First-principles data

| Compound | Symmetry | Case | Theory | Remark | Surface energy [J/m²] |
|---|---|---|---|---|---|
| Ga4Ag4HfSc7 | P-43m | (321) face | r2SCAN | - | 1.48 |
| CdMg4Na3OF11 | Pm | (101) face | r2SCAN+rVV10 | - | 0.86 |
| Ru4TaHfSc2 | R-3m | (0001) face | r2SCAN | - | 2.69 |
| ReIrPt | Pnma | (100) surface | r2SCAN+rVV10 | - | 2.28 |
| ordered Ta1.5Nb0.5Ni | Cmmm | (112) face, spin polarization neglected | r2SCAN | - | 2.81 |
| ordered Mg0.5Hg0.25Zn0.25Se | I-42m | (114) face | r2SCAN+rVV10 | - | 0.60 |
| CuPd2WTe4 | P-42m | (212) surface | r2SCAN+rVV10 | perhaps lowered by a distortion | 0.66 |
| Mo2W2C3 | P63/mmc | (20-21) face | r2SCAN | - | 3.31 |